Computed values

Within BEEF-vdW on rescaled rev-vdW-DF2 geometries, Sc in place of one Al atom in the top plane of the Al-terminated θ-CuAl2(001) surface (remark: the same calculation in rev-vdW-DF2 missed its lab check on pure metals; run without spin, though it may be magnetic) is found to have a Sc_Al defect formation energy with chemical potentials from solid Sc and solid Al of -0.74 eV and an energy change on moving the impurity to this site from an equivalent site 4.7 Å below the surface of 0.05 eV.
Ni(111) (FM state) with Hf on one Ni site 4.0 Å deep was studied in RPBE on rescaled rev-vdW-DF2 geometries (remark: the same calculation in rev-vdW-DF2 missed its lab check on pure metals), where its E$_{sub}$ (Hf from Hf(s), Ni to FM Ni(s)) equals -1.08 eV.
Sn_Si in C54-TiSi$_{2}$(131) (Si/Ti termination, site depth 4.6 Å) (cell edges a₀ < b₀ < c₀) was studied in BEEF-vdW on rescaled rev-vdW-DF2 geometries (remark: the same calculation in rev-vdW-DF2 missed its lab check on pure metals), where its ΔE$_{sub}$ for host + α-Sn(s) → Sn-substituted host + Si(s) equals 1.51 eV.
Within RPBE on rescaled rev-vdW-DF2 geometries, Sc in place of one Si atom in the top plane of the Co/Si-terminated CoSi(100) surface (remark: the same calculation in rev-vdW-DF2 missed its lab check on pure metals; the clean slab may be magnetic) is found to have a Sc_Si defect formation energy with chemical potentials from solid Sc and solid Si of -0.15 eV.
Within r2SCAN+rVV10 on rescaled rev-vdW-DF2 geometries, substitutional Pd at the Nb site 0.7 Å below the Si-terminated NbSi$_{2}$(10-12) surface (remark: the same calculation in rev-vdW-DF2 missed its lab check on pure metals) is found to have a Pd_Nb defect formation energy with chemical potentials from solid Pd and solid Nb of 0.40 eV and an energy change on moving the impurity to this site from an equivalent site 4.1 Å below the surface of -1.57 eV.
Au substituting for Ru in amorphous Ru$_{80}$P$_{20}$ (mean value over the sites sampled) was studied in PBEsol on r2SCAN geometries (remark: not checked against measurements; a learned potential made the glass), where its E$_{sub}$ (vs. bulk Au and bulk Ru) equals 0.78 eV.
Ir-doped Rh(110) (one substitutional dopant, site 5.2 Å below the surface) was studied in BEEF-vdW on rescaled rev-vdW-DF2 geometries (remark: the same calculation in rev-vdW-DF2 missed its lab check on pure metals), where its Ir_Rh defect formation energy with chemical potentials from solid Ir and solid Rh equals -0.04 eV.
Within RPBE on rescaled rev-vdW-DF2 geometries, one substitutional titanium atom on the molybdenum sublattice 2.3 Å beneath the Mo/Si-terminated (110) facet of tetragonal-phase MoSi$_{2}$ (remark: the same calculation in rev-vdW-DF2 missed its lab check on pure metals) is found to have a Ti_Mo defect formation energy with chemical potentials from solid Ti and solid Mo of 0.30 eV and an energy change on moving the impurity to this site from an equivalent site 4.6 Å below the surface of -0.07 eV.
Within PBEsol on r2SCAN geometries, Ta substituting for Ru in amorphous Ru$_{80}$P$_{20}$ (mean value over the sites sampled) (remark: not checked against measurements; a learned potential made the glass) is found to have an E$_{sub}$ (vs. bulk Ta and bulk Ru) of -1.27 eV.
Within RPBE on rescaled rev-vdW-DF2 geometries, TiN(100) with one Ti at 2.2 Å depth replaced by Mn (remark: the same calculation in rev-vdW-DF2 missed its lab check on pure metals) is found to have a substitution energy E$_{sub}$ (references: gas-phase Mn atom, bulk solid Ti) of -0.34 eV and an energy change on moving the impurity to this site from an equivalent site 4.2 Å below the surface of -0.20 eV.
Within PBEsol on r2SCAN geometries, Pt substituting for W in amorphous W$_{39}$Si$_{23}$N$_{38}$ (mean value over the sites sampled) (remark: not checked against measurements; a learned potential made the glass) is found to have an E$_{sub}$ (vs. bulk Pt and bulk W) of -0.08 eV.
Within rev-vdW-DF2, Pd in place of one Al atom 2.4 Å below the Al(111) surface (remark: this method missed its lab check on pure metals) is found to have a Pd_Al defect formation energy with chemical potentials from solid Pd and solid Al of -1.39 eV and an energy change on moving the impurity to this site from an equivalent site 4.7 Å below the surface of 0.06 eV.
Li substituting for Zr in amorphous Cu$_{50}$Zr$_{50}$ (mean value over the sites sampled) was studied in RPBE on r2SCAN geometries (remark: not checked against measurements; a learned potential made the glass; only 1 site gave a value), where its E$_{sub}$ (vs. bulk Li and bulk Zr) equals 0.56 eV.
the Pd_Al defect 5.5 Å beneath the Al-terminated (110) surface of γ-TiAl (indexed on the four-atom unit cell) was studied in rev-vdW-DF2 (remark: this method missed its lab check on pure metals), where its Pd_Al defect formation energy with chemical potentials from solid Pd and solid Al equals -0.35 eV.
Within r2SCAN, Zn on Ta's site in amorphous Ta50C25N25 (mean over sites) (remark: not checked against measurements; a learned potential made the glass) is found to have an E$_{sub}$ (vs. bulk Zn and bulk Ta) of 2.03 eV.
Ge on Cu's site in amorphous Cu50Zr50 (mean over sites) was studied in RPBE on r2SCAN geometries (remark: not checked against measurements; a learned potential made the glass), where its E$_{sub}$ (vs. bulk Ge and bulk Cu) equals -1.13 eV.
Within r2SCAN, In substituting for Ti in amorphous TiSi (mean value over the sites sampled) (remark: not checked against measurements; a learned potential made the glass) is found to have an E$_{sub}$ (vs. bulk In and bulk Ti) of 2.02 eV.
Zr in place of one W atom 4.4 Å below the W(110) surface was studied in RPBE on rescaled rev-vdW-DF2 geometries (remark: the same calculation in rev-vdW-DF2 missed its lab check on pure metals), where its Zr_W defect formation energy with chemical potentials from solid Zr and solid W equals 0.01 eV.
Sn_Si in Ti$_{5}$Si$_{3}$(0001) (Si/Ti-terminated, site depth 5.1 Å) was studied in BEEF-vdW on rescaled rev-vdW-DF2 geometries (remark: the same calculation in rev-vdW-DF2 missed its lab check on pure metals), where its ΔE$_{sub}$ for host + α-Sn(s) → Sn-substituted host + Si(s) equals 1.69 eV.
Rh in place of one Al atom 4.3 Å below the Al/Rh-terminated RhAl(110) surface was studied in BEEF-vdW on rescaled rev-vdW-DF2 geometries (remark: the same calculation in rev-vdW-DF2 missed its lab check on pure metals), where its Rh_Al defect formation energy with chemical potentials from solid Rh and solid Al equals 2.95 eV.
Rh in place of one Mo atom 5.2 Å below the Mo(111) surface was studied in rev-vdW-DF2 (remark: this method missed its lab check on pure metals), where its Rh_Mo defect formation energy with chemical potentials from solid Rh and solid Mo equals 0.62 eV.
Within RPBE on r2SCAN geometries, Ta substituting for W in amorphous Ni$_{55}$W$_{45}$ (mean value over the sites sampled) (remark: not checked against measurements; a learned potential made the glass; only 1 site gave a value) is found to have an E$_{sub}$ (vs. bulk Ta and bulk W) of -0.57 eV.
Within PBEsol on r2SCAN geometries, Zr substituting for Ru in amorphous Ru$_{50}$Ti$_{50}$ (mean value over the sites sampled) (remark: not checked against measurements; a learned potential made the glass) is found to have an E$_{sub}$ (vs. bulk Zr and bulk Ru) of 0.64 eV.
Zr-doped Cu(100) (one substitutional dopant, site 1.8 Å below the surface) was studied in BEEF-vdW on rescaled rev-vdW-DF2 geometries (remark: the same calculation in rev-vdW-DF2 missed its lab check on pure metals), where its Zr_Cu defect formation energy with chemical potentials from solid Zr and solid Cu equals 0.21 eV and its energy change on moving the impurity to this site from an equivalent site 5.4 Å below the surface equals -0.11 eV.